Simulation summary

rev-vdW-DF2 predicts that atomic H adsorbed on Rh(111) precovered with 4.0 CHC per nm² (1.01 nm² cell) (remark: the surface itself rearranges) has a minimum adsorbate–surface H–Rh distance of 1.82 Å.